Computed values

Compound, Case, Method, Remark, Result
gas-phase insertion pathway from ScCl3 + SiF2 to Sc(SiClF2)Cl2, -, PBE0-D3(BJ) on a saddle from the learned potential OrbMol-v2, not checked against measurements; DFT didn't confirm this saddle, "zero-point-exclusive TS energy relative to the reactants at infinite separation (S = 0 path, elementary step 2 of 2) -91.2 kJ mol⁻¹"
bare Au(111), "ordered monolayer of the phosphonic acid C18H39O3P (R-PO(OH)2 → RPO3H* + ½ H2, R = octadecyl), 4.58 molecules per nm², 1 per cell", rev-vdW-DF2, this kind of calculation missed its lab check; without the herringbone reconstruction, "film thickness from the topmost atom of the uncoated substrate to the topmost atom of the monolayer, ignoring hydrogen 21.3 angstrom"
reaction Rh(cod)(Cp)* → Rh(cyclo[CCHCHCHCH])(cod)* + H* on Rh(111) precovered with 5.1 H per nm², "1.57 nm² cell, cod: 1,5-cyclooctadiene", harmonic transition-state theory on r2SCAN+rVV10//rev-vdW-DF2, "the same calculation in rev-vdW-DF2 missed its lab check on clean surfaces' barriers; the barrier may be too high, as the path starts above the reactants' lowest state; the slab's lower magnetic state isn't used; may be too fast, as any rise to the separated fragments isn't counted", "200 °C forward rate constant, log10(k/s⁻¹) 8.8; 300 °C forward rate constant, log10(k/s⁻¹) 9.5; 400 °C forward rate constant, log10(k/s⁻¹) 10.1"
HBr* → Br* + H* on N-precovered Mo(110) (8.0 N/nm²), 1.12 nm² cell, r2SCAN+rVV10//rev-vdW-DF2, "the same calculation in rev-vdW-DF2 missed its lab check on clean surfaces' barriers; the layer rearranges into a higher form than its reference, and a lower one may exist; the barrier may be far too high, as the top wasn't joined to the reactant; any barrier to entering the layer is left out; no saddle, as the path falls straight to the products", E_max(proposed path) − E(gas-phase reactant) 0.11 eV
a parallel bilayer of HfS2 on H-MoTe2 sliding from AbA BcA to AbA CaB stacking, "sites lettered from the bottom, anions in capitals, strained to a common lattice", r2SCAN+rVV10, "not checked against measurements; rough, as the gap is nearly or fully closed", change in electrostatic potential difference across the slab (vacuum above minus vacuum below) 21.8 mV; reversible 2D polarisation P_⊥ (half the absolute change in perpendicular dipole moment per unit area) 0.096 pC/m; interlayer binding energy (in AbA BcA stacking) 19.74 meV/Å²; sliding barrier (out of AbA BcA stacking) 29.33 meV per unit cell; sliding barrier per area (out of AbA BcA stacking) 2.642 meV/Å²; activation barrier E_a for lateral sliding from the AbA CaB stacking order 2.55 meV per unit cell
a-InGaO (In:Ga = 1:1), "O atom (bonded to 3 In and 1 Ga; 2.71 Å from the defect) at interstitial H (charge -1; as H on metal; nearest metals In at 1.9 Å, In at 2.3 Å, In at 2.7 Å, In at 3.2 Å and Ga at 3.4 Å)", DFT (r2SCAN), such values missed their lab check; a learned potential made the glass; usually not the lowest form at this charge, C_Q(¹⁷O) -2.20 MHz; EFG asymmetry parameter η 0.09
AlH(CH3)Br adspecies on the Al termination of Al3Ti(110), -, detailed balance with unit sticking on RPBE//rev-vdW-DF2, the same calculation in rev-vdW-DF2 missed its lab check on binding energies, log10 of the desorption rate constant in s⁻¹ at 200 °C 5.7; log10 of the desorption rate constant in s⁻¹ at 300 °C 7.7; log10 of the desorption rate constant in s⁻¹ at 400 °C 9.1
bare W(110), "reaction Mo(NtBu)2(NMe2)2 → Mo(NtBu)2(NMe2)* + NMe2* (Mo(NtBu)2(NMe2)2 = bis(tert-butylimido)bis(dimethylamido)molybdenum) at a full inhibitor layer of (dimethylamino)trimethylsilane (bound by SiMe3(NMe2) → SiC5H14N* + ½ H2; 2.0 per nm²), less one molecule per cell,, 1.48 nm² cell, gas at 10 Pa", transition-state theory on rev-vdW-DF2//r2SCAN+rVV10, "not checked against measurements; an unconfirmed saddle; the inhibitors move aside, over an unknown barrier; with estimated vibrations", "activation energy for reaction out of the adsorbed state from the Arrhenius equation at 250 °C 0.36 eV; log10 of the rate constant from the adsorbed state in s⁻¹ at 250 °C 9.6; base-10 logarithm of the reverse rate coefficient in s⁻¹ at 250 °C 8.6; log10 of the forward turnover frequency in s⁻¹ at 250 °C, neglecting the reverse reaction 4.1"
zinc-blende BP, "Cr substitutional on B (Cr_B), charge +1, 2 unpaired electrons", hybrid DFT (HSE06), "from a small supercell, whose images affect the defect strongly", separation between the chromium atom and each of its 4 nearest phosphorus atoms 2.20 angstrom; spring constant along the Cr–P axis for each of the 4 nearest P atoms 14.8 eV/Å²
wz-Al0.67Sc0.33N with a cation-site B concentration of 16.7%, "stress-free, one quasi-random Al24Sc16B8N48 cell, single domain", r2SCAN+rVV10, not checked against measurements, "piezoelectric tensor component e33 2.50 C/m2; piezoelectric tensor component e31 -0.65 C/m2; piezoelectric tensor component e15 -0.18 C/m2; piezoelectric modulus e31,f of a laterally clamped film -2.18 C/m2"
aqueous oxidation of the Si-Si bond of SiH(OH)-SiH2 in the ring SiH(OH)(SiH2)3 (a cluster model of amorphous silicon) by HO2⁻, "3 further explicit waters, etchant at 1 mol/L, multistep oxidation", B3LYP-D4/C-PCM, this method missed its lab check, Gibbs free energy increase at 25 °C between the two points that define the ωB97M-V barrier 37.0 kJ mol⁻¹
InGaZnO4 in the amorphous phase, "In atom (bonded to 5 O at 2.06 to 2.17 Å), defect-free, quenched sample 4", LAK on r2SCAN geometries, "such values missed their lab check, which had only other elements; a learned potential made the glass", ¹¹⁵In nuclear quadrupole coupling constant (C_Q) -125 MHz